Ca2AsH (Cmcm), neutral H interstitial, 32-atom cell
functional: DFT (LDA)
theoretical widest band gap in the vicinity of the Fermi level: 1.267 eV
theoretical E_gap (HOMO-LUMO): 0.000 eV